Computed values

DFT (r2SCAN) run on non-crystalline InGaZnO4, Zn atom (bonded to 4 O and 1 H; to 3 O without the defect; 2.02 Å from the defect) at an O vacancy holding one H (charge +1; as H on metal; the missing O was bonded to 1 Ga and 2 Zn; nearest metals Zn at 1.9 Å, Zn at 2.1 Å, Ga at 2.1 Å, Zn at 2.8 Å and In at 3.3 Å) (remark: not checked against measurements; a learned potential made the glass; includes a lasting rearrangement of the glass; without the cell's charged background, about 0.2 eV higher per unit of positive charge; with the core hole its sign may differ) finished: ΔE_B(Zn 1s, initial state) with respect to the pristine-film Zn average = 0.39 eV, initial-state ΔBE(Zn 1s) vs. the same atom without the defect = -0.43 eV